DFT results

O at the Σ3 (111)[1-10] symmetric tilt grain boundary in fcc Ir, most stable site, one solute atom per 0.77 nm² by r2SCAN -> minimum O-Ir distance from the solute 1.98 Å, Bader partial charge of the O impurity atom -0.85 e, Voronoi volume of the O solute 13.5 Å3